Computed values

Calculations on a (131)-oriented surface of orthorhombic Ta3O7F (space group No. 65) (half a layer of OF termination above 2 O, from the bulk band edges) with hybrid DFT (HSE06) yield an electron affinity of 5.8 eV.